DFT results

| Formula | Case | Theory | Remark | Result |
|---|---|---|---|---|
| the reaction Ru(C6H6)(chd)* → Ru(C6H6)* + chd* on Ru(0001) precovered with 7.5 CO per nm² | 1.59 nm² cell, chd: 1,3-cyclohexadiene | harmonic transition-state theory on RPBE//rev-vdW-DF2 | the barrier may be too high, as the path starts above the reactants' lowest state; the path may rise further; any barrier to entering the layer is left out; only an estimate, as no saddle converged; may be too fast, as any rise to the separated fragments isn't counted | common logarithm of the reaction probability per surface collision from the gas phase at 300 °C, layer blocking not included -40.9 |
| CH3CH2I* dissociation to CH2CH2I* + H* on PF3/Ir(111) with 2.9 PF3 species/nm² | periodic surface cell of 1.03 square nanometres | harmonic transition-state theory on rev-vdW-DF2 | this method missed its lab check on clean surfaces' barriers; any barrier to entering the layer is left out | common logarithm of the reaction probability per surface collision from the gas phase at 300 °C, layer blocking not included -2.2 |
| H transfer from adsorbed SiH3CH3 to the surface, leaving adsorbed SiH2CH3, on Si-terminated C54-TiSi2(111) already bearing 4.4 CH3CH(CH3)O per square nanometer | periodic surface cell of 1.36 square nanometres | harmonic transition-state theory on optB88-vdW//rev-vdW-DF2 | the same calculation in rev-vdW-DF2 missed its lab check on clean surfaces' barriers; the layer has a lower arrangement that the search missed; the saddle has no imaginary mode on a rigid slab; the surface itself rearranges; counts from the reactant's rearranged layer; the top may be too high, as its layer is in a higher form than the reactant's; the search may have missed a lower arrangement of the layer; may be too fast, as any rise to the separated fragments isn't counted; a reactant or product has no intact minimum | common logarithm of the reaction probability per surface collision from the gas phase at 300 °C, layer blocking not included -13.4 |
| reaction Cu(hfac)2* → Cu(hfac)* + hfac* on Al/Cu-terminated θ-CuAl2(101) | hfac: hexafluoroacetylacetonate | harmonic transition-state theory on r2SCAN+rVV10//rev-vdW-DF2 | the same calculation in rev-vdW-DF2 missed its lab check on barriers; the program warned about an electronic state; it probably has a faster way to split; no saddle was found on the path; further bonds break past the saddle | log10 of the reaction probability per gas-surface collision at 300 °C 0.0 |